Calculations on the band of the symmetric Si-N stretch of N bonded to two C and Si (mixed with the symmetric N-C stretch of CH3 bonded to N; one mode per cell) at the reacting site after the step O-SiMe3* + SiH(NMe2)3 → O-SiH(NMe2)2* + SiMe3(NMe2) (earlier: SiMe3(NMe2) binds at O-H and loses NMe2 as HNMe2) on α-cristobalite SiO2(101) with 4.9 single silanols per nm² (1.6 nm² cell) with rev-vdW-DF2 (remark: not checked against measurements; the product may have lower forms) yield an IR intensity per cell from the dynamic dipole normal to the surface of 0.6 km/mol.